DFT results

| formula | case | method | remark | ionisation energy (polarization's positive face) [eV] | electron affinity (polarization's positive face) [eV] |
|---|---|---|---|---|---|
| slab model of the orthorhombic Pca21 Hf0.5Zr0.5O2 (101) surface (free-standing, 8 cation layers) | polar axis along c, alternating Hf and Zr planes, 3 H2O adsorbed per 37 Å² surface cell on each side | r2SCAN+rVV10 | not checked against measurements; it may have no barrier to the lower form; sensitive to the arrangement of H; only metastable; the k-mesh can miss a band edge | 4.29 | 1.13 |